Calculated properties

The (100) surface of In3P2As (Imm2) (4.2 Å film) was studied in LDA, where its mean nearest-neighbour distance equals 2.486 Å, its distance between the top and bottom atomic planes of the slab equals 2.839 Å and its smallest interatomic separation equals 2.465 Å.